First-principles data

EuF2 in Fm-3m / r²SCAN+U, with Eu²⁺ and U = 5 eV / position of the lowest empty 4f level by r2SCAN+U: 15.6 eV / position of the highest filled 4f level by r2SCAN+U: 4.9 eV